Computed values

We ran HSE06 on a Ba$_{2}$GaAsP(100) slab [Pmmn] (thickness t = 8.6 Å) and found that its calculated VBM–CBM gap is 1.52 eV. We ran r2SCAN+rVV10 on a neutral tungsten-site vacancy (site 2 of 2) in NbW$_{2}$SnS$_{8}$ [P3m1] (supercell size: 36 atoms) and found that its density of electronic states g(E) within roughly 0.4 eV on either side of the Fermi level is 0.249 states/eV per atom. We ran r²SCAN on a (100)-oriented slab of FeRh$_{2}$Ge (thickness: approx. 8 Å, indexing: ordered cell, substitution: Co for outermost Fe) and found that its calculated VBM–CBM gap is 0.00 eV. We ran HSE06 on a trilithium tantalate(010) slab [C2/m] (thickness t = 4.6 Å) and found that its EA is 4.30 eV. We ran GGA-PBEsol on the (110) surface of RuSbAs [P21/c] (12.4 Å film) and found that its WF is 4.63 eV. When a Li$_{6}$NCl$_{3}$(11$\bar{2}$0) slab [P$\bar{3}$m1] (thickness t = 7.2 Å) is calculated with r²SCAN, the EA is 1.45 eV. When Y$_{2}$PdCu$_{3}$Ga$_{4}$ [P$\bar{4}$m2] is calculated with r2SCAN+SOC, the density of electronic states g(E) within roughly 0.4 eV on either side of the Fermi level is 0.458 states/eV per atom. We ran GGA-PBEsol on a substitutional zirconium impurity at the tungsten site (site 1 of 2) in W$_{2}$Ru$_{5}$Co [Amm2] (1 in every 8 substituted) and found that its substitution energy is 0.06 eV.